Simulation summary

Formula & System & Theory & Local moment μ_Mg (within atomic spheres, t = 6.9 fs) [Bohr magnetons] & Local moment μ_Mg (within atomic spheres, t = 13.82 fs) [Bohr magnetons] & Local moment μ_Mg (within atomic spheres, t = 20.59 fs) [Bohr magnetons] & Local moment μ_Mg (within atomic spheres, t = 28.21 fs) [Bohr magnetons] & Local moment μ_Mg (within atomic spheres, t = 36.98 fs) [Bohr magnetons] & Local moment μ_Mg (within atomic spheres, t = 47.12 fs) [Bohr magnetons] \\
\hline
clean (100) surface of MgO & recoil ejection of Mg from the surface, kick 50° from the outward normal at a random open azimuth to the Mg atom with 5 Mg-O bonds to the surface, 0.04 Å below the highest atom, 1.41 nm² cell at 0 K, single trajectory after a 18.21 eV recoil & r2SCAN molecular dynamics & 0.00 & 0.00 & 0.00 & 0.07 & 0.16 & 0.19 \\